First-principles data

Within SCAN, CuAg3TiTe4 in I222 (remark: doubtful: it includes the strain energy of another functional's geometry) is found to have a formation energy from the elements of -0.31 eV/atom. Within PET-OMat-S (machine-learned potential), Sc$_3$GeS$_2$ in P$\bar{3}$m1 is found to have a G$_H$ of 42.26 GPa, an E$_{Hill}$ of 108.3 GPa, an elastic stiffness coefficient c$_{11}$ of 124.4 GPa, an elastic stiffness coefficient c$_{12}$ of 50.42 GPa, an elastic stiffness coefficient c$_{13}$ of 65.42 GPa and an elastic stiffness coefficient c$_{33}$ of 135.4 GPa. Within r2SCAN, Ni$_{Pd}$ in PdAg$_5$ in Cmmm (1 out of 6) is found to have an energy of substitution of 1.22 eV. Ti substituting for V in AlVO4 in F-43m (12.5% Ti) was studied in r2SCAN, where its lattice parameter a equals 7.979 angstrom, its mean distance between the dopant and its 4 nearest neighbours equals 1.789 angstrom and its change in average atomic volume equals 1.111 %. The (11$\bar{2}$0) face of Y$_2$TeS in P6$_3$/mmc (film 4.0 angstroms in thickness) was studied in r2SCAN, where its near-Fermi-level density of states (DOS, window half-width ≈ 0.2 eV) equals 0.748 states/eV per atom. Within rVV10, a free-standing 2D crystal of Mg$_2$VI$_6$ in C2/m (N = 2 layers) is found to have an ionization potential (IP) of 4.90 eV. Br substituting for O (next to 1 V) in ZrV2O7 in Pa-3 (1 in 28) was studied in HSE06, where its lattice parameter a equals 8.941 angstrom, its average nearest-neighbor distance at the doped site equals 2.373 angstrom and its change in average atomic volume equals 1.754 %. Within HSE12, a free-standing 2D crystal of Si$_2$Te$_2$I in P$\bar{1}$ (N = 4 layers) is found to have an ionization potential (IP) of 5.47 eV. Within SOGGA11, Zr$_3$TiFe$_4$H$_4$ in Fmm2 is found to have a near-Fermi-level density of states (DOS, window half-width ≈ 0.4 eV) of 0.651 states/eV per atom, a spin polarisation near the Fermi level of 12.29 %, a largest atomic spin magnetic moment of 1.115 μ_B and a mixing enthalpy with respect to Pmma TiFeH and Pmma ZrFeH of 15.52 meV/atom. Bi$_{Zn}$ in ilmenite-type ZnSiO$_3$ in R$\bar{3}$ (1 out of 8) was studied in r2SCAN, where its energy of substitution equals 5.69 eV. ZrMoO$_4$ in Cmmm was studied in HSE06, where its near-Fermi-level density of states (DOS, window half-width ≈ 0.4 eV) equals 0.035 states/eV per atom, its spin polarisation near the Fermi level equals 99.99 % and its largest atomic spin magnetic moment equals 1.299 μ_B. Within WC, Heusler NbNi$_2$Sn is found to have a near-Fermi-level density of states (DOS, window half-width ≈ 0.4 eV) of 0.729 states/eV per atom. I$_{S}$ in orthorhombic SiS$_2$ (1 out of 24) was studied in r²SCAN+D3(BJ)-ATM, where its energy of substitution equals 2.27 eV. Sr$_{K}$ in KNa$_2$CrO$_4$ in I$\bar{4}$2m (1 out of 4) was studied in r2SCAN, where its lattice parameter a equals 5.728 angstrom, its lattice parameter c equals 7.062 angstrom, its mean distance between the dopant and its 8 nearest neighbours equals 2.688 angstrom and its change in average atomic volume equals -1.590 %. Ca$_3$V$_2$O$_8$ in R$\bar{3}$m was studied in HSE06, where its strong-absorption edge at α = 10 × 10⁴ cm⁻¹ equals 5.487 eV, its 589 nm reflectivity equals 10.64 %, its n at 589 nm equals 1.968, its k at 589 nm equals 0.000, its n at 193 nm equals 1.971 and its k at 193 nm equals 0.598. Measurements on Ca3V2O8 (R3c) find a refractive index of 1.89 (single crystal). Within r2SCAN, Hg$_{Cd}$ in BeCdGe$_2$P$_4$ in I$\bar{4}$ (1 out of 5) is found to have an energy of substitution of 0.58 eV. Within LDA, H$_{i}^{0}$ in HfCo$_4$Zn$_8$ in C2/m (26-atom supercell) is found to have a near-Fermi-level density of states (DOS, window half-width ≈ 0.4 eV) of 0.747 states/eV per atom, a spin polarisation near the Fermi level of -30.67 %, a total magnetization of the cell of 6.782 μ_B and a largest atomic spin magnetic moment of 0.916 μ_B. Within r2SCAN, a neutral N interstitial in TiPdIn in P63/mmc (36-atom cell, from the pure elements) is found to have an E$_f$ of 0.02 eV. Within HSE06, the (100) face of Pd$_2$Te$_2$SeS in P2$_1$ (film 6.1 angstroms in thickness) is found to have a calculated electronic band gap of 0.93 eV. Within MS0, O$_{C}$ in β-Mn-type Mo$_3$Al$_2$C (1 out of 4) (remark: doubtful: it includes the strain energy of another functional's geometry) is found to have an energy of substitution of -1.51 eV. Sb$_{Mg}$ in Ca$_2$MgS$_3$ in P$\bar{3}$m1 (1 out of 4) was studied in MACE-MPA-0 (machine-learned potential), where its energy of substitution equals 3.32 eV. Within PBEsol, NdCo2B2 in I4/mmm is found to have a formation energy from the elements of -0.52 eV/atom. Within LDA, a free-standing 2D crystal of Ta$_2$Se in P4/nmm (N = 3 layers) is found to have a near-Fermi-level density of states (DOS, window half-width ≈ 0.2 eV) of 0.670 states/eV per atom. Al substituting for C in CuC2N3 in Cmcm (1 in 12) was studied in r²SCAN+D3(BJ), where its total magnetization of the cell equals 1 μ_B and its largest atomic spin magnetic moment equals 0.238 μ_B. Within r²SCAN+SOC, CaPd$_4$P$_2$ in P4$_2$/mnm is found to have a near-Fermi-level density of states (DOS, window half-width ≈ 0.4 eV) of 0.496 states/eV per atom. The (10$\bar{1}$0) face of Mg$_2$Ge in P$\bar{6}$2m (film 6.2 angstroms in thickness) was studied in rVV10, where its electron work function equals 4.04 eV. Within mBEEF, NbTe$_5$ in Cmcm is found to have a near-Fermi-level density of states (DOS, window half-width ≈ 0.4 eV) of 0.438 states/eV per atom. Ca$_2$NiC$_2$ in P$\bar{3}$m1 was studied in MVS, where its near-Fermi-level density of states (DOS, window half-width ≈ 0.2 eV) equals 0.480 states/eV per atom. Within PBEsol, V$_{Hg}^{0}$ in HgGeTe in P3m1 (27-atom supercell, referenced to the pure elements) is found to have an E$_f$ of 0.29 eV. Sc$_{Ba}^{0}$ in BaSc$_2$Pt$_2$ in I4/mmm (25-atom supercell, referenced to the pure elements) was studied in r2SCAN, where its E$_f$ equals 0.73 eV. V$_{Cu}^{0}$ (site 2 of 2) in BaNiCu$_2$ in R3m (32-atom supercell) was studied in SOGGA, where its near-Fermi-level density of states (DOS, window half-width ≈ 0.4 eV) equals 0.619 states/eV per atom. Ga$_{Fe}$ in FeCo$_2$Ni in P4/mmm (1 out of 8) was studied in PBEsol, where its lattice parameter a equals 3.475 angstrom, its lattice parameter c equals 3.514 angstrom, its mean distance between the dopant and its 12 nearest neighbours equals 2.493 angstrom and its change in average atomic volume equals 0.372 %.